First-principles data

DFT-r2SCAN run on BaF2 (barium fluoride) (Fm-3m), decohesion between adjacent (100) planes, fluorite-type structure, a cut that shares one atomic plane's atoms between the two sides, with F outermost on both sides (remark: this cut was chosen for its relaxed work, and a flat one may break fewer bonds) finished: decohesion energy without relaxation at a separation of 0.15 Å beyond the equilibrium interplanar spacing = 0.041 J/m^2, decohesion energy without relaxation at a separation of 0.3 Å beyond the equilibrium interplanar spacing = 0.147 J/m^2, decohesion energy without relaxation at a separation of 0.45 Å beyond the equilibrium interplanar spacing = 0.298 J/m^2, decohesion energy without relaxation at a separation of 0.6 Å beyond the equilibrium interplanar spacing = 0.473 J/m^2, decohesion energy without relaxation at a separation of 0.71 Å beyond the equilibrium interplanar spacing = 0.607 J/m^2, decohesion energy without relaxation at a separation of 0.8 Å beyond the equilibrium interplanar spacing = 0.718 J/m^2
G0W0@ωB97X-D3(BJ)//ωB97X-D3(BJ) run on gaseous Hf(MeCp)(NMe2)2, name: bis(dimethylamido)(methylcyclopentadienyl)hafnium (remark: not checked against measurements) finished: EB of occupied level 13 (numbered from the HOMO, degenerate levels grouped) = 14.7 eV, EB of occupied level 14 (numbered from the HOMO, degenerate levels grouped) = 15.1 eV, EB of occupied level 15 (numbered from the HOMO, degenerate levels grouped) = 15.7 eV, EB of occupied level 16 (numbered from the HOMO, degenerate levels grouped) = 16.6 eV, EB of occupied level 17 (numbered from the HOMO, degenerate levels grouped) = 17.6 eV, EB of occupied level 18 (numbered from the HOMO, degenerate levels grouped) = 18.0 eV
RPBE//rev-vdW-DF2 run on Rh(hfac)(CO)2* → Rh(hfac)(CO)* + CO* on Rh(111) with 10.2 Si atoms nm⁻² preadsorbed, 1.57 nm² cell, hfac: hexafluoroacetylacetonate (remark: the barrier may be too high, as the path starts above the reactants' lowest state; it binds differently on the clean surface) finished: TS energy shift, covered minus clean surface, gas-referenced = -0.18 eV
DFT-PBEsol run on 2H-WS2 (P63/mmc), C on S's site next to C on S's site, 2H polytype, at the measured lattice, charge -1, D3h symmetry, local vibrational mode: the 3rd highest of 5, shared by the defect's C and C finished: harmonic vibrational frequency = 683 cm⁻¹